[rev-vdW-DF2] MnPSe₃ [C2/m, monoclinic], 2D sheet, 2-layer stack: electronic DOS in a window of about ±0.2 eV centered on the Fermi energy = 0.411 states/eV per atom, DOS spin polarization near EF = 50.84 %, highest spin moment of any atom = 4.022 μB
[PBE] rutile CrO2 [P42/mnm]: electronic DOS in a window of about ±0.2 eV centered on the Fermi energy = 0.218 states/eV per atom, DOS spin polarization near EF = 100 %, highest spin moment of any atom = 2.051 μB
[PBE] (110)-oriented B2 TiOs surface [Pm-3m, cubic], 10.8 Å thick: electronic DOS in a window of about ±0.2 eV centered on the Fermi energy = 0.625 states/eV per atom
[PW91] orthorhombic PtSi [Pnma], (001) surface, 9.0 Å film: electronic DOS in a window of about ±0.2 eV centered on the Fermi energy = 0.414 states/eV per atom
[PBEsol] HgLiTe [Pnma], (100) surface, 11.8 Å film (remark: doubtful: the cells may differ in a second way, such as a distortion that only some of them made, so their differences needn't come from the stated change): electronic DOS in a window of about ±0.2 eV centered on the Fermi energy = 0.116 states/eV per atom
[PBE] (010)-oriented NbVP₂ surface [Imm2, orthorhombic], 9.9 Å thick: electronic DOS in a window of about ±0.2 eV centered on the Fermi energy = 0.702 states/eV per atom
[PBE] RhCo [P-6m2], (11-20) surface, 5.3 Å film: electronic DOS in a window of about ±0.2 eV centered on the Fermi energy = 1.312 states/eV per atom, DOS spin polarization near EF = -59.81 %, highest spin moment of any atom = 2.074 μB
[r2SCAN] (010)-oriented WMn₂B₄ surface [Immm, orthorhombic], 4.6 Å thick: electronic DOS in a window of about ±0.2 eV centered on the Fermi energy = 0.507 states/eV per atom, DOS spin polarization near EF = 30.09 %, highest spin moment of any atom = 2.943 μB